crystal, space group, theory, "electrons per atom (filled shells, C 2p)", "band centre from the valence band top (filled shells, C 2p) [eV]", "electrons per atom (filled shells, H 1s)", "band centre from the valence band top (filled shells, H 1s) [eV]", "electrons per atom (filled shells, N 2p)", "band centre from the valence band top (filled shells, N 2p) [eV]"
C16H11N3, P-1, r2SCAN+rVV10, 2.8, -4.66, 0.7, -5.78, 3.3, -3.89